DFT results

1. Hf$_3$ZrO$_8$ (P2/m, #10), at 3 GPa: DFT-PBE directionally averaged hole effective mass (harmonic mean) 1.994 m_e
2. ZrWO$_5$ (Pmm2, #25), at 20 GPa: DFT-PBE (remark: doubtful) directionally averaged hole effective mass (harmonic mean) 1.373 m_e
3. MgScGaO$_4$ (R3m, #160), ε$_{biax}$ = +1.5% in the (0001) plane: mBJ directionally averaged hole effective mass (harmonic mean) 1.678 m_e
4. TiSiO$_4$ (titanium orthosilicate) (F$\bar{4}$3m, #216): optB88-vdW (remark: doubtful) directionally averaged hole effective mass (harmonic mean) 1.624 m_e
5. CdZnSn$_2$O$_6$ (R3, #146), shear strain of +3.6% between the [0001] and [11$\bar{2}$0] directions: DFT (LDA) (remark: doubtful) directionally averaged hole effective mass (harmonic mean) 2.265 m_e
6. Mg$_5$ZnO$_6$ (C2/m, #12), ε$_{biax}$ = -2.4% in the (001) plane: DFT-PBEsol (remark: doubtful) directionally averaged hole effective mass (harmonic mean) 1.614 m_e
7. K$_2$ZnC$_2$O$_6$ (R$\bar{3}$m, #166): LDA+U (remark: doubtful) directionally averaged hole effective mass (harmonic mean) 1.526 m_e
8. BaSr2Cl6 (P-6), -1.5% biaxial strain in the (0001) plane: BLYP (remark: doubtful) directionally averaged hole effective mass (harmonic mean) 1.354 m_e
9. β-germanium nitride, ε$_{biax}$ = +1% in the (0001) plane: DFT-PBE (remark: doubtful) directionally averaged hole effective mass (harmonic mean) 4.133 m_e, E(ε) − E(0) 2.689 meV per atom
10. CdSnMgO3 (P4mm), at 6 GPa: PBE+D3(BJ) directionally averaged hole effective mass (harmonic mean) 0.637 m_e
11. LaTaO$_4$ (lanthanum tantalate) (Cmc2$_1$, #36), ε$_{biax}$ = +1% in the (001) plane: DFT (LDA) (remark: doubtful) directionally averaged hole effective mass (harmonic mean) 2.112 m_e
12. Al$_4$SbAs$_3$ (P$\bar{4}$3m, #215): PBE+D3 directionally averaged hole effective mass (harmonic mean) 0.203 m_e, Hill shear modulus 38.00 GPa, Young's modulus (Voigt–Reuss–Hill average) 95.26 GPa, C$_{11}$ 99.20 GPa, C$_{12}$ 46.95 GPa